Computed values

Crystal  Functional  Result
CsCl-type TiCo  vdW-DF2  m_spin(Ti) 0.03 μB; m_spin(Co) 1.01 μB
B19 TiPd  r2SCAN meta-GGA  m_spin(Ti) 0.71 μB